DFT results

| Crystal | Symmetry | System | Method | Remark | Result |
|---|---|---|---|---|---|
| β-Si<sub>3</sub>N<sub>4</sub> | - | defect pair of a silicon antisite on the nitrogen site and substitutional germanium on the silicon site | HSE06 | some electrons of Ge_Si–Si_N(-3) may be the host's own; Ge_Si–Si_N can rearrange into a lower defect | pair binding energy (Fermi level at the conduction band minimum, positive means attraction) 1.03 eV |
| wurtzite AlN | P6<sub>3</sub>mc, No. 186 | defect pair of substitutional titanium on the aluminum site and substitutional sulfur on the nitrogen site | r2SCAN | - | pair binding energy (S<sub>N</sub><sup>+1</sup> + Ti<sub>Al</sub><sup>+1</sup> → (S<sub>N</sub>–Ti<sub>Al</sub>)<sup>+2</sup>, positive means attraction) -0.47 eV; pair binding energy (S<sub>N</sub><sup>+1</sup> + Ti<sub>Al</sub><sup>0</sup> → (S<sub>N</sub>–Ti<sub>Al</sub>)<sup>+1</sup>, positive means attraction) 0.55 eV; pair binding energy (S<sub>N</sub><sup>+1</sup> + Ti<sub>Al</sub><sup>-1</sup> → (S<sub>N</sub>–Ti<sub>Al</sub>)<sup>0</sup>, positive means attraction) 1.48 eV |
| rutile GeO<sub>2</sub> | P4<sub>2</sub>/mnm, No. 136 | defect pair of an oxygen vacancy and substitutional nitrogen on the oxygen site | HSE06 | N_O–v_O(+4) may not be converged; N_O(+5) can rearrange into a lower defect; N_O(+5) may not be converged; the host may rearrange around N_O(+5) | pair binding energy (Fermi level at the valence band maximum, positive means attraction) -1.03 eV |
| diamond cubic Si | Fd-3m, No. 227 | phosphorus–vacancy pair | HSE06 | the host may rearrange around v_Si(-2) | pair binding energy (Fermi level at the conduction band minimum, positive means attraction) 1.47 eV |
| alpha-Al2O3 | R-3c | N on O's site next to interstitial Cu | HSE06 | the host may rearrange around N_O–Cu_i(-2); the host may rearrange around Cu_i(-1) | pair binding energy (Fermi level at the conduction band minimum, positive means attraction) 0.28 eV |
| wurtzite GaN | P6<sub>3</sub>mc, No. 186 | defect pair of substitutional lithium on the gallium site and substitutional lithium on the gallium site | HSE06 | - | pair binding energy (Li<sub>Ga</sub><sup>-2</sup> + Li<sub>Ga</sub><sup>-1</sup> → (Li<sub>Ga</sub>–Li<sub>Ga</sub>)<sup>-3</sup>, positive means attraction) -0.31 eV |
| 2H-MoS<sub>2</sub> | - | defect pair of a sulfur vacancy and substitutional rhenium on the molybdenum site | r2SCAN | the donor level of Re_Mo is probably too deep | pair binding energy (Re<sub>Mo</sub><sup>+1</sup> + V<sub>S</sub><sup>0</sup> → (Re<sub>Mo</sub>–V<sub>S</sub>)<sup>+1</sup>, positive means attraction) 0.09 eV; pair binding energy (Re<sub>Mo</sub><sup>+1</sup> + V<sub>S</sub><sup>-1</sup> → (Re<sub>Mo</sub>–V<sub>S</sub>)<sup>0</sup>, positive means attraction) 0.73 eV; pair binding energy (Re<sub>Mo</sub><sup>0</sup> + V<sub>S</sub><sup>-1</sup> → (Re<sub>Mo</sub>–V<sub>S</sub>)<sup>-1</sup>, positive means attraction) 0.88 eV |
| hexagonal La<sub>2</sub>O<sub>3</sub> | P-3m1, No. 164 | defect pair of an oxygen vacancy and substitutional germanium on the lanthanum site | r2SCAN | - | pair binding energy (Ge<sub>La</sub><sup>+1</sup> + V<sub>O</sub><sup>+2</sup> → (Ge<sub>La</sub>–V<sub>O</sub>)<sup>+3</sup>, positive means attraction) 0.39 eV; pair binding energy (Ge<sub>La</sub><sup>-1</sup> + V<sub>O</sub><sup>+2</sup> → (Ge<sub>La</sub>–V<sub>O</sub>)<sup>+1</sup>, positive means attraction) 1.50 eV; pair binding energy (Ge<sub>La</sub><sup>-1</sup> + V<sub>O</sub><sup>0</sup> → (Ge<sub>La</sub>–V<sub>O</sub>)<sup>-1</sup>, positive means attraction) 1.23 eV; pair binding energy (Ge<sub>La</sub><sup>-3</sup> + V<sub>O</sub><sup>0</sup> → (Ge<sub>La</sub>–V<sub>O</sub>)<sup>-3</sup>, positive means attraction) 1.70 eV |
| ZnGaInO<sub>4</sub> | P2/m, No. 10 | defect pair of a gallium vacancy and substitutional nitrogen on the oxygen site, ordered alloy | HSE06 | the host may rearrange around N_O–v_Ga(0); the host may rearrange around v_Ga(0); v_Ga can rearrange into a lower defect | pair binding energy (N<sub>O</sub><sup>0</sup> + V<sub>Ga</sub><sup>0</sup> → (N<sub>O</sub>–V<sub>Ga</sub>)<sup>0</sup>, positive means attraction) 3.36 eV |
| zircon (ZrSiO<sub>4</sub>) | - | defect pair of substitutional aluminum on the silicon site and substitutional aluminum on the silicon site | HSE06 | - | pair binding energy (Al<sub>Si</sub><sup>0</sup> + Al<sub>Si</sub><sup>0</sup> → (Al<sub>Si</sub>–Al<sub>Si</sub>)<sup>0</sup>, positive means attraction) 0.88 eV; pair binding energy (Al<sub>Si</sub><sup>-1</sup> + Al<sub>Si</sub><sup>-1</sup> → (Al<sub>Si</sub>–Al<sub>Si</sub>)<sup>-2</sup>, positive means attraction) -0.23 eV |
| monoclinic HfO<sub>2</sub> | - | defect pair of substitutional nitrogen on the oxygen site and substitutional lutetium on the hafnium site | r2SCAN | the host may rearrange around Lu_Hf–N_O(+2); the host may rearrange around N_O(+3) | pair binding energy (Lu<sub>Hf</sub><sup>-1</sup> + N<sub>O</sub><sup>+3</sup> → (Lu<sub>Hf</sub>–N<sub>O</sub>)<sup>+2</sup>, positive means attraction) 1.00 eV |
| α-quartz SiO2 | P3221 | C on Si's site next to interstitial O | HSE06 | C_Si–O_i(-2) is lower with its parts further apart; some electrons of C_Si(-2) may be the host's own; the host may rearrange around C_Si(-2) | pair binding energy (Fermi level at the conduction band minimum, positive means attraction) -0.09 eV |
| β-Ga<sub>2</sub>O<sub>3</sub> | - | defect pair of substitutional nitrogen on the oxygen site and substitutional aluminum on the gallium site | r2SCAN | - | pair binding energy (Al<sub>Ga</sub><sup>0</sup> + N<sub>O</sub><sup>+1</sup> → (Al<sub>Ga</sub>–N<sub>O</sub>)<sup>+1</sup>, positive means attraction) -0.08 eV; pair binding energy (Al<sub>Ga</sub><sup>0</sup> + N<sub>O</sub><sup>0</sup> → (Al<sub>Ga</sub>–N<sub>O</sub>)<sup>0</sup>, positive means attraction) -0.12 eV; pair binding energy (Al<sub>Ga</sub><sup>0</sup> + N<sub>O</sub><sup>-1</sup> → (Al<sub>Ga</sub>–N<sub>O</sub>)<sup>-1</sup>, positive means attraction) -0.17 eV |
| Cu<sub>2</sub>O | Pn-3m, No. 224 | defect pair of substitutional zinc on the copper site and substitutional magnesium on the copper site | r2SCAN | the host may rearrange around Mg_Cu–Zn_Cu(0) | pair binding energy (Mg<sub>Cu</sub><sup>0</sup> + Zn<sub>Cu</sub><sup>0</sup> → (Mg<sub>Cu</sub>–Zn<sub>Cu</sub>)<sup>0</sup>, positive means attraction) 1.09 eV |
| wurtzite ZnO | - | defect pair of substitutional gallium on the zinc site and substitutional gallium on the zinc site | HSE06 | - | pair binding energy (Ga<sub>Zn</sub><sup>+1</sup> + Ga<sub>Zn</sub><sup>+1</sup> → (Ga<sub>Zn</sub>–Ga<sub>Zn</sub>)<sup>+2</sup>, positive means attraction) -0.56 eV |
| zinc-blende CdTe | F-43m, No. 216 | defect pair of substitutional phosphorus on the tellurium site and substitutional arsenic on the tellurium site | HSE06 | the host may rearrange around As_Te(+1); the host may rearrange around P_Te(+1) | pair binding energy (As<sub>Te</sub><sup>+1</sup> + P<sub>Te</sub><sup>+1</sup> → (As<sub>Te</sub>–P<sub>Te</sub>)<sup>+2</sup>, positive means attraction) 0.88 eV |